Simulation summary

ThOsH6 [R-3m] | PBEsol0 | bulk elastic modulus 117 GPa
tetragonal ZrScMg [I4mm] | HSE | heat of formation -0.1 eV atom⁻¹